Crystal & Case & Theory & Remark & ¹⁷O quadrupolar coupling constant C_Q [MHz] & EFG asymmetry parameter η \\
\hline
amorphous 2:2:1 indium-gallium-zinc oxide & O atom (bonded to 1 In and 2 Ga at 1.84 to 2.11 Å), defect-free, quenched sample 4 & r²SCAN & such values missed their lab check; a learned potential made the glass & 6.68 & 0.42 \\
low-density amorphous InGaZnO4 (4.75 g/cm³) & O atom (bonded to 2 In and 1 Ga; 3.97 Å from the defect) at interstitial H (charge -1; as a hydroxyl; nearest metals Zn at 2.4 Å, In at 2.7 Å, Ga at 3.0 Å, Zn at 3.4 Å and Zn at 4.0 Å) & r²SCAN & such values missed their lab check; a learned potential made the glass; metals trap two of the electrons, and in HSE06 such forms are almost never as stable as charge +1; includes a lasting rearrangement of the glass & 3.89 & 0.35 \\